Simulation summary

Ti2NbMo3 (C2), Cr substituting for Mo (next to 6 Mo, 4 Nb and 4 Ti), 1 in 12 | DFT (LDA) | near-Fermi-level density of states (DOS, window half-width ≈ 0.4 eV) 0.971 states/eV per atom
Nb5Ru (P4/mmm, no. 123), neutral Vac(Nb) (site 3 of 3), 24 atoms per supercell | DFT (LDA) | near-Fermi-level density of states (DOS, window half-width ≈ 0.4 eV) 0.922 states/eV per atom
Mn2Rh6B (Fm-3m, no. 225), neutral B(i), 36 atoms per supercell | DFT (PBEsol) | near-Fermi-level density of states (DOS, window half-width ≈ 0.4 eV) 0.965 states/eV per atom | degree of spin polarisation around E_F 43.70 %
WPt5 (R32, no. 155), neutral Vac(Pt) (next to 9 Pt and 3 W), 24 atoms per supercell | SOGGA | near-Fermi-level density of states (DOS, window half-width ≈ 0.4 eV) 0.833 states/eV per atom
Au2InBi (P-6m2, no. 187) | DFT (PBEsol) | near-Fermi-level density of states (DOS, window half-width ≈ 0.4 eV) 0.376 states/eV per atom
L21 MnFe2Si | WC | near-Fermi-level density of states (DOS, window half-width ≈ 0.4 eV) 0.807 states/eV per atom | degree of spin polarisation around E_F 85.24 % | largest on-site spin moment 2.346 μ_B
FeCoNi2 (P4/mmm, no. 123) | DFT (PBEsol) | near-Fermi-level density of states (DOS, window half-width ≈ 0.4 eV) 0.845 states/eV per atom | degree of spin polarisation around E_F -43.66 % | largest on-site spin moment 2.724 μ_B
WNbSi2P2 (P4mm, no. 99) | r2SCAN+SOC | near-Fermi-level density of states (DOS, window half-width ≈ 0.4 eV) 0.284 states/eV per atom
Y3Ru2Al9 (Immm, no. 71) | sX-LDA | near-Fermi-level density of states (DOS, window half-width ≈ 0.4 eV) 0.362 states/eV per atom
ScIrRh6 (Fm-3m, no. 225) | DFT (PBEsol) | near-Fermi-level density of states (DOS, window half-width ≈ 0.4 eV) 0.898 states/eV per atom
In2Al4N3P3 (P1), Sn substituting for In (site 1 of 2), 1 in 4 | hybrid DFT (HSE06) | near-Fermi-level density of states (DOS, window half-width ≈ 0.4 eV) 0.116 states/eV per atom
In8N5As3 (P3m1) | hybrid DFT (HSE06) | near-Fermi-level density of states (DOS, window half-width ≈ 0.4 eV) 0.064 states/eV per atom